Calculated properties

Within r2SCAN+U, a (010) slab of fenaksite (FeNaKSi4O10) (terminated by O (out of 3 O) over Si, 2 O (out of 3 O) and KO2) is found to have a Fe magnetic moment (topmost sites, within atomic spheres) of 3.32 μB. The (10-10) surface of Mn3Fe2Si3 [P63/mcm] (ending in Si over Fe) was studied in r2SCAN meta-GGA, where its Fe magnetic moment (topmost sites, within atomic spheres) equals 2.24 μB and its Mn magnetic moment (topmost sites, within atomic spheres) equals 3.58 μB. Within r2SCAN+rVV10, a (001) slab of C4H8Cl2NpO3 [C2/c] (terminated by HCl over H) is found to have a Np magnetic moment (topmost sites, within atomic spheres) of 0.79 μB. A (100) slab of trirutile-type nickel tantalate (terminated by 3 O over NiTa2) was studied in r2SCAN+U, where its Ni magnetic moment (topmost sites, within atomic spheres) equals 1.69 μB. Within r2SCAN meta-GGA, a (101) slab of La5Si3 [I4/mcm] (terminated by a half-occupied layer of La over La and Si) is found to have a La magnetic moment (topmost sites, within atomic spheres) of 0.14 μB. Within r2SCAN+U+rVV10, the (001) surface of Mn(OH)Cl [Pnma] (ending in H over Cl) is found to have a Mn magnetic moment (topmost sites, within atomic spheres) of 4.23 μB. Within r2SCAN meta-GGA, a (100) slab of B2 zirconium cobalt (terminated by a half-occupied layer of Zr over Co) is found to have a Co magnetic moment (topmost sites, within atomic spheres) of 1.20 μB. Within r2SCAN meta-GGA, a (101) slab of dilithium cuprate [Immm] (terminated by a half-occupied layer of Cu over Li) is found to have a Cu magnetic moment (topmost sites, within atomic spheres) of 0.21 μB. A (11-20) slab of RuGaF6 [R-3] (terminated by 2 F over F) was studied in r2SCAN meta-GGA, where its Ru magnetic moment (topmost sites, within atomic spheres) equals 1.62 μB. Within r2SCAN meta-GGA, a (10-10) slab of CuYbSi [P63/mmc] (terminated by a half-occupied layer of CuSi over a half-occupied layer of CuSi and 2 Yb) is found to have an Yb magnetic moment (topmost sites, within atomic spheres) of 0.19 μB. The (001) surface of TaMn2B4 [Immm] (ending in Mn over B) was studied in r2SCAN meta-GGA, where its Mn magnetic moment (topmost sites, within atomic spheres) equals 3.37 μB. A (100) slab of NiV2O6·4H2O [C2/c] (terminated by O over VH) was studied in r2SCAN+U, where its Ni magnetic moment (topmost sites, within atomic spheres) equals 1.70 μB.